Computed values

We ran DFT (PBEsol) on Sr3HfTi2O9 (Cmmm) (+2% biaxial strain in the (001) plane, other dimensions held) and found that its hole effective mass m<sub>h</sub>* harmonically averaged over directions is 1.306 m₀, its elastic strain energy is 12.37 meV per atom and its mean in-plane normal stress in the tension-positive convention is 7.871 GPa.

We ran GLLB-SC on Na<sub>2</sub>TaNbO<sub>6</sub> (#146) (+2% biaxial strain in the (0001) plane) (remark: doubtful) and found that its hole effective mass m<sub>h</sub>* harmonically averaged over directions is 3.426 m₀.

We ran DFT-LDA on ordered In<sub>0.25</sub>Ga<sub>0.75</sub>Se (#156) and found that its hole effective mass m<sub>h</sub>* harmonically averaged over directions is 0.133 m₀.

When orthorhombic ZnGeN<sub>2</sub> is calculated with DFT (PBE), the hole effective mass m<sub>h</sub>* harmonically averaged over directions is 0.490 m₀.

We ran DFT (PBE) on Cu2GaAlTe4 (I-4) (+2.4% uniaxial strain along [100]) and found that its hole effective mass m<sub>h</sub>* harmonically averaged over directions is 0.146 m₀, its elastic strain energy is 2.195 meV per atom and its uniaxial stress (tension positive) is 1.075 GPa.

When SnHfO<sub>3</sub> (#221) is calculated with DFT (PBEsol), the hole effective mass m<sub>h</sub>* harmonically averaged over directions is 0.378 m₀, the isotropic shear modulus μ (Hill approximation) is 85.81 GPa, the isotropic Young's modulus in the Voigt–Reuss–Hill (VRH) scheme is 222.0 GPa, the elastic constant C<sub>11</sub> is 354.9 GPa and the elastic constant C<sub>12</sub> is 91.53 GPa.

When ordered Zr<sub>0.75</sub>Ti<sub>0.25</sub>O<sub>2</sub> (#38) (at 8 GPa) is calculated with mBJ (remark: doubtful), the hole effective mass m<sub>h</sub>* harmonically averaged over directions is 2.056 m₀.

When ZnPbCl<sub>6</sub> (#148) is calculated with r2SCAN+D3(BJ) (remark: doubtful), the hole effective mass m<sub>h</sub>* harmonically averaged over directions is 1.046 m₀.

We ran r2SCAN+D3(BJ) on β-GaSe (#194) (at 1.5 GPa) and found that its hole effective mass m<sub>h</sub>* harmonically averaged over directions is 0.258 m₀. Measurements on GaSe (hexagonal, P63/mmc) at ambient pressure find a hole mass of 0.8 m_e (in the basal plane).

We ran mBJ on MgCdPbGeO<sub>6</sub> (#146) and found that its hole effective mass m<sub>h</sub>* harmonically averaged over directions is 2.007 m₀.

When WMoS<sub>3</sub>Te (#11) is calculated with DFT-LDA, the hole effective mass m<sub>h</sub>* harmonically averaged over directions is 1.050 m₀.

We ran PBE+D3(BJ)-ATM on wurtzite MgO (+5.4% shear strain between [1-100] and [0001]) and found that its hole effective mass m<sub>h</sub>* harmonically averaged over directions is 1.040 m₀.

When HfGeO4 (P-4m2) is calculated with DFT (PBE) (remark: doubtful), the hole effective mass m<sub>h</sub>* harmonically averaged over directions is 1.673 m₀.

We ran DFT (PBEsol) on ordered Ga<sub>0.5</sub>Al<sub>0.5</sub>N (#156) (+3% biaxial strain in the (0001) plane) and found that its hole effective mass m<sub>h</sub>* harmonically averaged over directions is 0.565 m₀ and its mean in-plane normal stress in the tension-positive convention is 11.85 GPa.

When Cd<sub>3</sub>ZnS<sub>2</sub>Se<sub>2</sub> (#6) (-1.5% uniaxial strain along [010]) is calculated with DFT (PBE), the hole effective mass m<sub>h</sub>* harmonically averaged over directions is 0.237 m₀, the elastic strain energy is 1.030 meV per atom and the uniaxial stress (tension positive) is -0.737 GPa.

We ran r2SCAN meta-GGA on matlockite-type SrFBr (-3% uniaxial strain along [110]) (remark: doubtful) and found that its hole effective mass m<sub>h</sub>* harmonically averaged over directions is 4.263 m₀.

When a sheet of PbCl2 is calculated with DFT-LDA, the hole effective mass m<sub>h</sub>* harmonically averaged over directions is 1.828 m₀ and the average two-dimensional elastic modulus E<sub>2D</sub> is 15.48 N/m.

When BaSrHfTiO<sub>6</sub> (#129) is calculated with DFT (PBE) (remark: doubtful), the hole effective mass m<sub>h</sub>* harmonically averaged over directions is 1.261 m₀.

We ran DFT (PBE) on Li<sub>2</sub>TiO<sub>3</sub> (#15) (remark: doubtful) and found that its hole effective mass m<sub>h</sub>* harmonically averaged over directions is 1.132 m₀.

We ran DFT (PBEsol) on Mg<sub>3</sub>CdZn<sub>2</sub>O<sub>6</sub> (#8) (remark: doubtful: the differences between the cells may be largely numerical noise or rounding) and found that its hole effective mass m<sub>h</sub>* harmonically averaged over directions is 0.943 m₀.

When SnWO<sub>5</sub> (#6) is calculated with LAK (remark: doubtful), the hole effective mass m<sub>h</sub>* harmonically averaged over directions is 2.198 m₀.

When ordered Mg<sub>0.5</sub>Zn<sub>0.5</sub>O (#65) is calculated with DFT (PBE) (remark: doubtful), the hole effective mass m<sub>h</sub>* harmonically averaged over directions is 1.906 m₀.

When Rb2InGaSe4 (I-42m) is calculated with mBJ, the hole effective mass m<sub>h</sub>* harmonically averaged over directions is 0.839 m₀.

When TiGeN<sub>2</sub>O (#9) (+0.75% shear strain between [001] and [100]) is calculated with r2SCAN meta-GGA, the hole effective mass m<sub>h</sub>* harmonically averaged over directions is 2.066 m₀, the elastic strain energy is 0.072 meV per atom and the τ is 0.195 GPa.